Simulation summary

Compound  Space group  System  Theory  Remark  Result
rupture of the Zr–N bond of Zr(OH)$_3$-NHZr(OH)$_3$ (a molecular model of the oxidised surface of zirconium nitride) by the OH⁻ anion in water  -  1 M etchant, +3 explicit H2O, hydrolytic cleavage  PBE0-D3(BJ)/SMD//B3LYP-D4  this method missed its lab check; includes the metal's uptake of water; the metal may hold too few waters; forms with a further bridge, which can be much lower, were left out  Gibbs free energy of the reactant complex relative to the separated reactants at 25 °C -149.2 kJ mol⁻¹; product-complex free energy at 25 °C, referenced to the free reactants -187.7 kJ mol⁻¹
a 6-atom Mn cluster on monolayer 1T-HfS2  -  lowest form found, unreacted with the surface  HSE06+D3(BJ)//r²SCAN+rVV10  the same calculation in r2SCAN+rVV10 missed its lab check; the program warned about an electronic state  energy gain per atom on clustering of isolated adatoms (positive if clustering is favourable) -0.05 eV
bare NiSi(010), in the setting Pnma, whose b is the shortest axis  -  surface Ni atom (bonded to 5 Si, and to Sn of the adsorbate; level with the adsorbate-free surface's top heavy atom) beside intact adsorbed Sn(NMe2)4, coverage 0.44 per nm²  PBEsol ΔSCF on r²SCAN+rVV10 geometries  its lab check passed, but had no case like this; the thin slab distorts; the surface is metastable, as it has a lower form; its calibration, in a metal, may not carry over; at best metastable, as a reacted form is lower  BE(Ni 2p3/2) relative to the Fermi edge with single-line experimental calibration 852.87 eV
reconstructed clean C54-TiSi$_2$(001) after adsorption of 5.1 S per nm²  -  periodic surface cell, 1.57 nm² in area  r²SCAN+rVV10  a rebuilt layer, which a real surface needn't reach; from a provisional projection  mean ICOHP of the intact back bonds to Si, Ti before the modification (surface Si bonded to 1 S of the added atoms) -2.61 eV; mean ICOHP of the intact back bonds to Si, Ti after the modification (surface Si bonded to 1 S of the added atoms) -2.26 eV
HfO$_2$ (polar orthorhombic Pca2₁) doped with Gd on 6.25% of the cation sublattice and charge-balanced by vacancies on 1.56% of O sites  -  film orientation (111), +2% biaxial strain, single quasi-random Hf$_{30}$Gd$_2$O$_{63}$ supercell, lowest unconstrained path located for switching 32 formula units  r²SCAN  not checked against measurements  ferroelectric switching barrier 34.7 meV per formula unit
the reaction SiH3CH3* → CH3* + SiH3* on Si-terminated Mo3Si(110) precovered with 7.4 CH3 per nm²  -  1.35 nm² cell  r²SCAN+rVV10//rev-vdW-DF2  the same calculation in rev-vdW-DF2 missed its lab check on clean surfaces' barriers; the layer rearranges into a lower form than its reference; the layer has a lower arrangement that the search missed; the layer rearranges into a higher form than its reference, and a lower one may exist  transition-state energy relative to the separately adsorbed products 0.29 eV
HfZrO4  Pc  Ta on Hf's site next to Y on Zr's site, polar orthorhombic phase, Hf and Zr in alternate (001) planes, charge +1, spin 1/2, about C1 symmetry, nucleus: O with 2 Hf at 2.05 to 2.28 Å and 1 Zr at 2.17 Å, 2.39 Å from the atom with the most spin  r²SCAN on HSE06 geometries  a lower, rearranged state exists; in a test radical the isotropic part was over 25% off the all-electron value  ¹⁷O isotropic hyperfine coupling constant -45.4 MHz; ¹⁷O anisotropic HFCC A$_{aniso}$ (A∥ = A$_{iso}$ + 2A_aniso) -44.0 MHz
the reaction RuCl2(CO)3* → RuCl2(CO)2* + CO* on Al-terminated RuAl(100) precovered with 13.0 H per nm²  -  1.07 nm² cell  rev-vdW-DF2  this method missed its lab check on clean surfaces' barriers; the barrier may be too high, as the path starts above the reactants' lowest state; the layer rearranges into a higher form than its reference, and a lower one may exist; any barrier to entering the layer is left out  apparent activation energy relative to the gas-phase reactant -4.08 eV
amorphous In-Ga-Zn oxide (In:Ga:Zn = 3:1:1)  -  O atom (of those within 4 Å) whose 1s level changes most at interstitial H (charge -1)  LAK ΔSCF on r²SCAN geometries  not checked against measurements; a learned potential made the glass; without the cell's charged background, about 0.2 eV higher per unit of positive charge; some sites aren't minima in HSE06; some sites include a lasting rearrangement of the glass; most sites probably have a lower form  average O 1s binding energy shift of 32 sites with respect to the O average in the defect-free film -0.45 eV; O 1s BE shift vs. the defect-free film's O mean (lowest of 32 sites) -1.18 eV; ΔBE(O 1s) relative to the O mean in the defect-free film (max of 32 sites) 0.71 eV; relative O 1s binding energy (O mean in the defect-free film set to zero), mean across the 3 sites with 2 In + 1 Ga coordination -0.34 eV; relative O 1s binding energy (O mean in the defect-free film set to zero), mean across the 4 sites with 2 In + 1 Zn coordination -0.83 eV; relative O 1s binding energy (O mean in the defect-free film set to zero), mean across the 3 sites with 3 In + 1 Zn coordination -0.62 eV
periclase (magnesia)  -  rhodium replacing magnesium, charge 0, spin 1/2, about D4h symmetry, nucleus: Mg with 6 O at 2.09 to 2.10 Å, 4.22 Å from the atom with the most spin, mean of 4 alike  HSE06  -  ²⁵Mg nuclear quadrupole coupling constant 1.14 MHz; asymmetry parameter η 0.14; spin density integrated over the atom's Voronoi cell 0.001 electrons
SiO$_2$(101) (α-cristobalite, 4.9 single silanols/nm²)  -  band of the symmetric Ga-O stretch of OH bonded to Ga (mixed with the Ga-O stretch of O bonded to Ga and Si; one mode per cell) at the reacting site before the step Ga-O-H* + HfCl4 → Ga-O-HfCl3* + HCl (earlier: GaMe3 binds at O-H and loses Me as CH4, then H2O replaces the grafted group's Me with OH, releasing CH4 (twice)), computational cell 1.6 nm² in area  PBEsol  not checked against measurements; another conformer than in r2SCAN+rVV10; less sure, as it couples to atoms that were held  absolute IR intensity A per cell (E-field perpendicular to the surface) 14 km/mol
the aqueous cleavage of the In-O bond of InCl2(H2O)-OIn(OH)2(H2O) (a cluster model of In2O3) by OH⁻  -  3 further explicit waters, etchant at 1 mol/L, hydrolysis  ωB97M-V/SMD//B3LYP-D4  this method missed its lab check; includes the metal's uptake of water; the metal may hold too few waters; forms with a further bridge, which can be much lower, were left out  Gibbs free energy of the reactant complex relative to the separated reactants at 25 °C -79.8 kJ mol⁻¹; Gibbs energy of activation Δ‡G from separated reactants (indium–oxygen bond cleavage, T = 25 °C) -51.0 kJ mol⁻¹; product-complex free energy at 25 °C, referenced to the free reactants -57.9 kJ mol⁻¹
amorphous Ni$_{50}$Ta$_{50}$ with one Ni atom replaced by Si  -  averaged over sites  r²SCAN  not checked against measurements; a learned potential made the glass; only 2 sites gave a value  substitution energy with bulk Si and bulk Ni as reference states -0.87 eV
β-Ga2O3  C2/m  Zr on Ga's site next to interstitial O, charge 0, spin 1/2, on the Ga site with 6 O at a mean 2.00 Å, about C1 symmetry  HSE06  this charge is never the stable one  summed spin population Σρ(Ga) -0.02 electrons; summed spin population Σρ(O) 1.03 electrons; summed spin population Σρ(Zr) -0.01 electrons
pristine (0001) facet of α-phase Al$_2$O$_3$  -  Cl atom (in Cl5W; bonded to W; one of 3 alike) of reacted WCl6 (split into Cl5OW (with O from the slab, on Al) and Cl (on Al)), areal coverage of 0.73 per square nanometer  r²SCAN ΔSCF on r²SCAN+rVV10 geometries  not checked against measurements; other products may be lower; less sure, as electrons probably drifted into a level that the hole pulls down  ΔBE(Cl 2p3/2) vs. Cl bonded to W in WCl$_6$(g) -1.08 eV; core-hole screening part of the Cl 2p3/2 CLS relative to Cl bonded to W in an isolated WCl$_6$ molecule -0.77 eV
CHOH* on hfac-precovered Ru(0001) (1.3 hfac/nm²)  -  1.59 nm² cell, hfac: hexafluoroacetylacetonate  r²SCAN+rVV10//rev-vdW-DF2  the same calculation in rev-vdW-DF2 missed its lab check on clean surfaces  E$_{form}$ (ref. CH$_4$(g), H$_2$O(g), H$_2$(g)) 1.05 eV